Simulation summary

crystal	symmetry	system	theory	remark	specific surface energy [J m-2]
(100) CdZn3O4 surface	I-42m, tetragonal	slab thickness = 11.7 Å	SevenNet-l3i5 (machine-learned potential)	-	1.65
La2CuSi	R3m	(11-20) surface, 8.4 Å film	HSE06	doubtful: it includes the strain energy of another functional's geometry	0.94
Ba3Pb5	Cmcm	(100) surface, 11.1 Å film	r²SCAN+SOC	doubtful: it includes the strain energy of another functional's geometry	0.51
Ag4TeSe5	I4/m	(110) surface, 12.3 Å film	PBEsol	-	0.46
Nb2S	C2/m	(100) surface, 13.6 Å film	r2SCAN	-	1.08
Nb2Co3Zn2	R-3m	(10-11) surface, 10.7 Å film	r²SCAN+rVV10	doubtful: it includes the strain energy of another functional's geometry	2.62
(001) Ti2NbCo3 surface	Imma, orthorhombic	slab thickness = 17.6 Å	HSE06	doubtful: it includes the strain energy of another functional's geometry	2.67
(10-11) Pd2AgSn4 surface	R-3m, rhombohedral	slab thickness = 11.2 Å	r2SCAN	-	0.67